Computed values

Compound; Space group; Case; Theory; Remark; Result
monoclinic AuAg2Pd3O6; #10; -; SevenNet-0 (machine-learned potential); -; formation energy from the elements -0.29 eV/atom
monoclinic NbCrSr2O6; #12; +2% uniaxial strain along [010]; HSE06; not the ground state; lowest zone-centre optic mode frequency (negative when imaginary) -36.93 cm^-1
orthorhombic Rh3Pt; #25; -; PBEsol; -; "density of states within about 0.2 eV of the Fermi energy 1.822 states/eV per atom; ⟨vF⟩ 3.111 10⁵ m/s; direction-averaged Drude plasma frequency 7.408 eV; (ρλ)_avg over directions 3.921 10⁻¹⁶ Ω m²"
trigonal AlZnNiZr; #164; -; PBEsol; -; "stiffness matrix element C33 221.9 GPa; stiffness matrix element C44 66.70 GPa; Poisson's ratio (Hill) 0.283; longitudinal wave speed cL in a polycrystal 5.797 km/s; transverse acoustic velocity vT in polycrystalline form 3.191 km/s; elastic-constant Debye temperature TD 426.5 K"